Simulation summary

PET-OMAD-S (machine-learned potential) run on Sc4IrPd3 in P4/mmm, #123, neutral Pd-on-Sc antisite (next to 8 Pd and 6 Sc), pure-element reservoirs, 32-atom supercell finished: formation energy = 0.7 eV
rev-vdW-DF2 run on WMoSi2 in P4mm, neutral Mo-on-W antisite, 32-atom cell, from the pure elements (remark: doubtful: it includes the strain energy of another functional's geometry) finished: formation energy = -0.2 eV
HSE run on K2ThSnSe4 in P2/m, neutral H interstitial, 32-atom cell, from the pure elements (remark: doubtful: it includes the strain energy of another functional's geometry) finished: formation energy = 1.9 eV
HSE run on MgNbRuIr in F-43m, #216, neutral Mg-on-Nb antisite, pure-element reservoirs, 32-atom supercell (remark: doubtful: it includes the strain energy of another functional's geometry) finished: formation energy = 1.6 eV